Computed values

Substitutional Re on the Si site in cubic CoSi (P213) was studied in r²SCAN (remark: not checked against measurements), where its formation energy relative to that of Re's most stable site (extreme Co-rich limit, where a native defect costs no energy) equals 0.00 eV, its formation energy relative to that of Re's most stable site (extreme Si-rich limit, where a native defect costs no energy) equals 3.25 eV and its formation energy relative to that of Re's most stable site (chemical potentials midway between their two extremes) equals 1.57 eV.
Substitutional Re on the Al site in tetragonal CuAl2 (I4/mcm) was studied in RPBE (remark: not checked against measurements), where its formation energy relative to that of Re's most stable site (extreme Cu-rich limit, where a native defect costs no energy) equals 0.18 eV, its formation energy relative to that of Re's most stable site (extreme Al-rich limit, where a native defect costs no energy) equals 1.31 eV and its formation energy relative to that of Re's most stable site (chemical potentials midway between their two extremes) equals 0.75 eV.